First-principles data

scalar-relativistic r²SCAN run on isolated neutral Sc–Os atom pair, most stable electronic state found, E = 0 for the dissociated atoms (remark: not checked against measurements) finished: pair interaction energy at an interatomic distance of 0.3 Å = 9009.1 eV, pair interaction energy at an interatomic distance of 0.35 Å = 6026.9 eV, pair interaction energy at an interatomic distance of 0.4 Å = 4131.6 eV, pair interaction energy at an interatomic distance of 0.45 Å = 2894.8 eV, pair interaction energy at an interatomic distance of 0.5 Å = 2080.2 eV, pair interaction energy at an interatomic distance of 0.6 Å = 1144.3 eV
scalar-relativistic PBE0 run on isolated neutral Ti–Ba atom pair, most stable electronic state found, E = 0 for the dissociated atoms (remark: not checked against measurements) finished: pair interaction energy at an interatomic distance of 2.2 Å = 0.610 eV, pair interaction energy at an interatomic distance of 2.4 Å = -0.219 eV, pair interaction energy at an interatomic distance of 2.6 Å = -0.565 eV
scalar-relativistic Hartree-Fock run on isolated neutral Be–Pt atom pair, most stable electronic state found, E = 0 for the dissociated atoms (remark: not checked against measurements; lacks spin-orbit coupling, which matters here) finished: pair interaction energy at an interatomic distance of 0.7 Å = 167.7 eV, pair interaction energy at an interatomic distance of 0.8 Å = 101.9 eV, pair interaction energy at an interatomic distance of 0.9 Å = 62.34 eV, pair interaction energy at an interatomic distance of 1 Å = 38.09 eV, pair interaction energy at an interatomic distance of 1.1 Å = 22.89 eV, pair interaction energy at an interatomic distance of 1.2 Å = 13.46 eV
scalar-relativistic LDA run on isolated neutral Ti–W atom pair, most stable electronic state found, E = 0 for the dissociated atoms (remark: not checked against measurements; lacks spin-orbit coupling, which matters here) finished: pair interaction energy at an interatomic distance of 1.6 Å = -1.815 eV, pair interaction energy at an interatomic distance of 1.8 Å = -5.056 eV, pair interaction energy at an interatomic distance of 2 Å = -5.655 eV
scalar-relativistic LDA run on an isolated pair of neutral B and S atoms, lowest electronic state found, relative to the separate atoms (remark: not checked against measurements) finished: pair interaction energy at an interatomic distance of 0.7 Å = 88.84 eV, pair interaction energy at an interatomic distance of 0.8 Å = 56.69 eV, pair interaction energy at an interatomic distance of 0.9 Å = 33.71 eV, pair interaction energy at an interatomic distance of 1 Å = 17.62 eV, pair interaction energy at an interatomic distance of 1.1 Å = 7.006 eV, pair interaction energy at an interatomic distance of 1.2 Å = 0.366 eV
scalar-relativistic r²SCAN run on isolated neutral Cr–Hg atom pair, most stable electronic state found, E = 0 for the dissociated atoms (remark: not checked against measurements) finished: pair interaction energy at an interatomic distance of 2.2 Å = 0.865 eV, pair interaction energy at an interatomic distance of 2.4 Å = 0.054 eV, pair interaction energy at an interatomic distance of 2.6 Å = -0.250 eV
scalar-relativistic CCSD(T) run on isolated neutral In–Pb atom pair, most stable electronic state found, E = 0 for the dissociated atoms (remark: not checked against measurements) finished: pair interaction energy at an interatomic distance of 0.9 Å = 548.0 eV, pair interaction energy at an interatomic distance of 1 Å = 350.8 eV, pair interaction energy at an interatomic distance of 1.1 Å = 226.5 eV
scalar-relativistic ωB97M-V run on an isolated pair of neutral Ca atoms, lowest electronic state found, relative to the separate atoms (remark: not checked against measurements) finished: pair interaction energy at an interatomic distance of 3 Å = 1.020 eV, pair interaction energy at an interatomic distance of 3.25 Å = 0.491 eV, pair interaction energy at an interatomic distance of 3.5 Å = 0.190 eV, pair interaction energy at an interatomic distance of 3.75 Å = 0.028 eV
scalar-relativistic MP2 run on an isolated pair of neutral Ge and Os atoms, lowest electronic state found, relative to the separate atoms (remark: not checked against measurements; lacks spin-orbit coupling, which matters here) finished: pair interaction energy at an interatomic distance of 1 Å = 179.2 eV, pair interaction energy at an interatomic distance of 1.1 Å = 111.6 eV, pair interaction energy at an interatomic distance of 1.2 Å = 69.54 eV, pair interaction energy at an interatomic distance of 1.4 Å = 25.92 eV, pair interaction energy at an interatomic distance of 1.5 Å = 14.38 eV, pair interaction energy at an interatomic distance of 1.6 Å = 6.956 eV
scalar-relativistic Hartree-Fock run on isolated neutral Sc–Mo atom pair, most stable electronic state found, E = 0 for the dissociated atoms (remark: not checked against measurements) finished: pair interaction energy at an interatomic distance of 0.25 Å = 9256.2 eV, pair interaction energy at an interatomic distance of 0.3 Å = 6153.4 eV, pair interaction energy at an interatomic distance of 0.35 Å = 4192.0 eV, pair interaction energy at an interatomic distance of 0.4 Å = 2901.8 eV, pair interaction energy at an interatomic distance of 0.45 Å = 2083.4 eV, pair interaction energy at an interatomic distance of 0.5 Å = 1537.4 eV
scalar-relativistic r²SCAN run on an isolated pair of neutral Mn and Ni atoms, lowest electronic state found, relative to the separate atoms (remark: not checked against measurements) finished: pair interaction energy at an interatomic distance of 0.25 Å = 7579.2 eV, pair interaction energy at an interatomic distance of 0.3 Å = 4885.8 eV, pair interaction energy at an interatomic distance of 0.35 Å = 3325.4 eV, pair interaction energy at an interatomic distance of 0.4 Å = 2360.1 eV, pair interaction energy at an interatomic distance of 0.45 Å = 1634.2 eV, pair interaction energy at an interatomic distance of 0.5 Å = 1137.5 eV
scalar-relativistic PBE0 run on isolated neutral K–Pt atom pair, most stable electronic state found, E = 0 for the dissociated atoms (remark: not checked against measurements; lacks spin-orbit coupling, which matters here) finished: pair interaction energy at an interatomic distance of 1 Å = 144.8 eV, pair interaction energy at an interatomic distance of 1.1 Å = 91.14 eV, pair interaction energy at an interatomic distance of 1.2 Å = 57.62 eV, pair interaction energy at an interatomic distance of 1.3 Å = 36.11 eV, pair interaction energy at an interatomic distance of 1.4 Å = 22.19 eV, pair interaction energy at an interatomic distance of 1.5 Å = 13.23 eV
scalar-relativistic ωB97M-V run on isolated neutral Ne–Fe atom pair, most stable electronic state found, E = 0 for the dissociated atoms (remark: not checked against measurements) finished: pair interaction energy at an interatomic distance of 2.8 Å = 0.096 eV
scalar-relativistic PBE0 run on isolated neutral O–Tl atom pair, most stable electronic state found, E = 0 for the dissociated atoms (remark: not checked against measurements) finished: pair interaction energy at an interatomic distance of 0.5 Å = 1014.1 eV, pair interaction energy at an interatomic distance of 0.6 Å = 562.7 eV, pair interaction energy at an interatomic distance of 0.7 Å = 325.8 eV
scalar-relativistic MP2 run on an isolated pair of neutral Ne and W atoms, lowest electronic state found, relative to the separate atoms (remark: not checked against measurements) finished: pair interaction energy at an interatomic distance of 0.7 Å = 327.9 eV
scalar-relativistic PBE0 run on isolated neutral H–Rh atom pair, most stable electronic state found, E = 0 for the dissociated atoms (remark: not checked against measurements) finished: pair interaction energy at an interatomic distance of 0.05 Å = 8504.5 eV, pair interaction energy at an interatomic distance of 0.07 Å = 5316.1 eV, pair interaction energy at an interatomic distance of 0.1 Å = 3100.6 eV, pair interaction energy at an interatomic distance of 0.125 Å = 2144.3 eV, pair interaction energy at an interatomic distance of 0.15 Å = 1554.8 eV, pair interaction energy at an interatomic distance of 0.2 Å = 910.7 eV